DFT results

When a vacuum-separated ZrO₂ (110) slab containing 8 cation planes and constructed from the non-centrosymmetric orthorhombic structure (space group Pca2_1) (polar along c, each face carrying 3 × 2 F in place of 3 O per 37 Å²) is calculated with r²SCAN+rVV10 (remark: not checked against measurements; it may have no barrier to the lower form; only metastable), the average bond distance in metal layer 1 counting inward from the surface (mean of top and bottom) is 2.061 Å, the average bond distance in metal layer 2 counting inward from the surface (mean of top and bottom) is 2.147 Å, the average bond distance in metal layer 3 counting inward from the surface (mean of top and bottom) is 2.149 Å and the average bond distance in metal layer 4 counting inward from the surface (mean of top and bottom) is 2.137 Å. We ran r²SCAN+rVV10 on a vacuum-separated HfO₂ (1̄01) slab containing 8 cation layers and constructed from the monoclinic structure (space group P21/c) (H₂O adsorbed on both faces, 5 per 35 Å² on each) (remark: not checked against measurements) and found that its average bond distance in metal layer 1 counting inward from the surface (mean of top and bottom) is 2.130 Å, its average bond distance in metal layer 2 counting inward from the surface (mean of top and bottom) is 2.126 Å, its average bond distance in metal layer 3 counting inward from the surface (mean of top and bottom) is 2.125 Å and its average bond distance in metal layer 4 counting inward from the surface (mean of top and bottom) is 2.125 Å.